1. AgAuCa6 [I4/mmm], (100) slab, 5.2 Å thin film: PET-OMAD-S (machine-learned potential) surface energy 0.48 J/m2
2. Ba5P4 [Cmce], (001) slab, 8.3 Å thin film: mBEEF (remark: doubtful: it includes the strain energy of another functional's geometry) surface energy 0.38 J/m2
3. In2Ag3Au4 [C2/m], (001) slab, 8.4 Å thin film: PBEsol surface energy 1.12 J/m2
4. Ga2IrSr2 [C2/m], (010) slab, 8.7 Å thin film: LDA (remark: doubtful: it includes the strain energy of another functional's geometry) surface energy 1.10 J/m2
5. Sc4IrNi2 [R-3m], (0001) surface, 7.2 Å film: PBEsol surface energy 1.09 J/m2
6. Lu2Pt [Pnma], (010) surface, 9.2 Å film: r2SCAN+SOC (remark: doubtful: it includes the strain energy of another functional's geometry) surface energy 1.28 J/m2
7. Ni8ScP2 [C2/m], (001) slab, 20.2 Å thin film: HSE06 (remark: doubtful: it includes the strain energy of another functional's geometry) surface energy 1.76 J/m2
8. PtV2 [I4/mmm], (110) slab, 9.3 Å thin film: HSE06 (remark: doubtful: it includes the strain energy of another functional's geometry) surface energy 2.80 J/m2
9. wolframite-type NbScO4, (010) slab, 5.7 Å thin film: HSE06 (remark: doubtful: the cells may differ in a second way, such as a distortion that only some of them made, so their differences needn't come from the stated change) surface energy 0.80 J/m2
10. NbTiZr2N4 [P4mm], (110) slab, 6.7 Å thin film: PBEsol surface energy 1.48 J/m2
11. Au3Pt [Pmmm], (110) slab, 9.3 Å thin film: PBEsol surface energy 1.19 J/m2
12. Sc2Zr3Zn2 [R3m], (11-20) surface, 9.5 Å film: r²SCAN surface energy 1.54 J/m2
13. CoHf3Ge2 [Pnma], (001) slab, 5.1 Å thin film: PBEsol surface energy 1.90 J/m2
14. Ti2Si [P6_3/mmc], (10-10) slab, 15.2 Å thin film: PET-MAD-S 1.6+D3(BJ) (machine-learned potential) surface energy 2.74 J/m2
15. Ni4PdSc5 [P4/mmm], (110) slab, 8.9 Å thin film: r²SCAN surface energy 1.36 J/m2
16. Ti6ZrGe4 [R-3m], (0001) slab, 21.1 Å thin film: vdW-DF2 (remark: doubtful: it includes the strain energy of another functional's geometry) surface energy 1.30 J/m2
17. AlPt2Mg [P4/mmm], (110) slab, 4.1 Å thin film: PET-OMat-S (machine-learned potential) surface energy 1.38 J/m2
18. Al4Ti2Hf [I4/mmm], (101) slab, 16.6 Å thin film: SOGGA surface energy 2.04 J/m2
19. NiTa2O6 [P42/mnm], (100) surface, 9.5 Å film: HSE06 surface energy 1.18 J/m2
20. Cu2MoTi3 [P4/mmm], (101) slab, 11.8 Å thin film: HSE06 (remark: doubtful: it includes the strain energy of another functional's geometry) surface energy 2.31 J/m2
21. InNi3 [P6_3/mmc], (10-10) slab, 9.1 Å thin film: PBEsol surface energy 1.53 J/m2
22. Zn5S2SeTe2 [Cm], (010) surface, 4.0 Å film: r²SCAN surface energy 0.29 J/m2
23. Zr2Ta2WC5 [C2/m], (100) surface, 18.4 Å film: r2SCAN+SOC (remark: doubtful: it includes the strain energy of another functional's geometry) surface energy 3.26 J/m2
24. Ni3Pd2Co3 [R3m], (11-20) slab, 6.4 Å thin film: PBEsol surface energy 2.26 J/m2
25. Ti2HgBr4 [C2/m], (010) surface, 3.4 Å film: PET-OMat-S (machine-learned potential) surface energy 0.19 J/m2
26. NbVO4 [Pbcn], (010) slab, 5.7 Å thin film: r²SCAN surface energy 1.01 J/m2
27. Ni4Cu3 [I4/mmm], (100) surface, 3.7 Å film: EAM (force field) surface energy 2.94 J/m2
28. PdRhLaSbAs [P4/nmm], (100) slab, 8.9 Å thin film: r2SCAN+SOC (remark: doubtful: it includes the strain energy of another functional's geometry) surface energy 1.05 J/m2
29. SnPo [F-43m], (110) slab, 5.1 Å thin film: LDA surface energy 0.17 J/m2
30. NiScLaP2 [P6_3mc], (10-10) slab, 3.5 Å thin film: r2SCAN+rVV10 (remark: doubtful: it includes the strain energy of another functional's geometry) surface energy 1.72 J/m2
31. ScGeTaO6 [P42nm], (100) surface, 4.6 Å film: GAM (remark: doubtful: it includes the strain energy of another functional's geometry) surface energy 0.70 J/m2
32. Mn3Ta2Hf [P4/mmm], (110) slab, 8.6 Å thin film: MACE-MPA-0 (machine-learned potential) surface energy 2.31 J/m2